Computed values

At the PBEsol level, the band of the O-H stretch of hydrogen-bonded OH bonded to Hf and Si (one mode per cell) at the reacting site before the step O-HfI3* + H2O → O-HfI2(OH)* + HI (earlier: HfI4 binds at O-H and loses I as HI) on α-cristobalite SiO2(101) with 4.9 single silanols per nm² (1.6 nm² cell) (remark: not checked against measurements) shows an infrared intensity (per cell, field normal to the surface) of 3.0 km/mol.